Computed values

HgRbCsGeSe4 in I-4 | HSE06 | calculated band gap Eg 1.89 eV
Ge2BiGaTe5 in Cm | PBEsol | volume 30.1 Å³ per atom